Calculated properties

Formula & Symmetry & System & Functional & Remark & Result \\
\hline
SrNi2 & P-3m1 & (0001) surface, slab: large & RPBE & - & H adsorption energy (RPBE) -0.52 eV; E$_{ads}$ of CO (RPBE) -0.44 eV; relative adsorption energy E$_{ad}$(H) − E$_{ad}$(CO) at the RPBE level -0.09 eV \\
K6Bi2O & C2/m & (100) surface & RPBE & relaxed again to a c axis 7% longer than its try's & H adsorption energy (RPBE) 0.52 eV \\